Crystal, Space group, System, Functional, Remark, Result
Mo on the Rh site at the coincidence interface between RhAl(110) and O-terminated α-quartz SiO2(0001), -, "one solute atom per 1.25 nm², matched at 10:6 surface cells, rotated by 0°, SiO2 strained by 0.9% and -1.1%", RPBE, "the same calculation in r2SCAN missed its lab check; an idealized interface, with no sites tried inside the SiO2; the partner has distorted; the conductor would break within itself first; the fracture surfaces are metastable; the bare oxygen-rich face may have a lower form", "Rice-Wang ΔW_sep per solute, solute retained on the cleaved RhAl surface (< 0 embrittling) 0.65 eV"
monoclinic hafnium oxide, -, "complex of aluminum on the hafnium site and a copper interstitial defect (Al_Hf–Cu_i), charge -1, spin 1/2, about C1 symmetry, nucleus: Hf with 7 O at 2.08 to 2.28 Å and 1 Cu at 2.60 Å, 2.6 Å from the atom with the most spin", DD-PBE0 on HSE06 geometries, this charge is never the stable one, net unpaired spin inside the atomic Voronoi polyhedron 0.155 electrons
rutile tin dioxide, P42/mnm, "copper on the tin site (Cu_Sn), charge 0, spin 3/2, about C2v symmetry, nucleus: Sn with 6 O at 2.05 to 2.09 Å, 3.15 Å from the atom with the most spin, mean of 2 alike", DD-PBE0 on HSE06 geometries, the ground state is unsure, net unpaired spin inside the atomic Voronoi polyhedron -0.001 electrons
HfZrO4, Pc, "W on Hf's site, polar orthorhombic phase, Hf and Zr in alternate (001) planes, charge 0, spin 1, about C1 symmetry, nucleus: O with 1 W at 2.08 Å, 2 Zr at 2.14 to 2.26 Å and 1 Hf at 2.26 Å, 2.08 Å from the atom with the most spin", DD-PBE0 on HSE06 geometries, -, a_iso(¹⁷O) 0.87 MHz; anisotropic ¹⁷O hyperfine coupling constant b (A∥ = a + 2b) 2.58 MHz; oxygen-17 quadrupole coupling constant (QCC) -2.63 MHz; net unpaired spin inside the atomic Voronoi polyhedron 0.060 electrons